First-principles data

| formula | symmetry | system | theory | remark | result |
|---|---|---|---|---|---|
| monoclinic AlBiSe | P2_1/m | +2.4% uniaxial deformation along [010], cell otherwise fixed | HSE06+D3(BJ) | - | theoretical lowest direct band-gap energy E_dir 1.210 eV; E(ε) − E(0) 3.990 meV atom⁻¹; σ (uniaxial, tension positive) 1.894 GPa |
| trigonal SnNbAsO6 | P312 | - | r2SCAN meta-GGA | without LO-TO splitting | highest Γ-point phonon frequency 759 cm⁻¹ |
| monoclinic SrH2PbO2BrCl | Cm | - | rMS-RPBEl | - | formation energy from the elements -1.5 eV/atom |
| Ba8PdPtP2 | C2/m | - | WC | - | theoretical band-gap energy 0.0 eV |
| orthorhombic Li4CuNBrCl | Imm2 | biaxial ε∥ = -1%, (010) plane | HSE06 hybrid DFT | - | theoretical lowest direct band-gap energy E_dir 2.343 eV |
| rhombohedral NaLuBi2O6 | R3 | - | r2SCAN meta-GGA | - | volume per atom 15 Å^3/atom |
| cubic TiRu3C | Pm-3m | - | optB86b-vdW | - | formation energy from the elements -0.2 eV/atom |
| LaY3Se8 | Cm | - | r2SCAN meta-GGA | - | theoretical band-gap energy 1.8 eV |